First-principles data

Task: estimate the r2SCAN ΔSCF result for a Zn atom (neighbours O at 1.92, 1.97, 1.97 and 1.97 Å; nearest metal Zn at 2.98 Å) in amorphous InGaZnO$_{4}$ quenched at 270 K/ps (pristine, quenched model 2) (remark: not checked against measurements; a learned potential made the glass).
Answer: Zn 2p core-level binding energy shift relative to the Zn average in the defect-free film -0.48 eV

Q: What does HSE06-D3(BJ)//r2SCAN+rVV10 give for the etch step (*CH2)(*O)2SiF + CH3F(g) → (*O)2SiF2 + *CH2(CH3) (CH3F breaking the Si-C back bond; CH2 in place of one of the site's O neighbours) on α-cristobalite SiO$_{2}$(101) with 4.9 ≡Si-OH per nm² (one OH per surface Si bearing it) (surface unit cell of 1.63 nm²) (remark: r2SCAN+rVV10 missed its lab check on barriers; the product probably lies well above its usual form)?
A: The E$_{b}$,rev is 4.11 eV.

Q: What does r2SCAN+rVV10 give for an F atom (bonded to B, and to Mo of the surface; one of 3 alike) of intact adsorbed BF3 on clean (110) surface of molybdenum (coverage = 0.89/nm2)?
A: The bonded F–B distance is 1.41 angstrom, the r(F_ads–Mo_surf) is 2.33 angstrom and the z coordinate relative to the highest non-hydrogen atom of the slab without adsorbate is 2.4 angstrom.

Q: What does transition-state theory on optB88-vdW//r2SCAN+rVV10 give for (1-ethyl-1,4-cyclohexadiene)(ethylbenzene)ruthenium adsorbed on H-passivated Si(100)-2×1 with each dimer atom bonded to one H (at a gas pressure of 10 Pa, in a 1.18 nm² simulation cell) (remark: not checked against measurements)?
A: The log10 θ$_{eq}$ of the intact molecule at 250 °C, neglecting reactions is -6.9.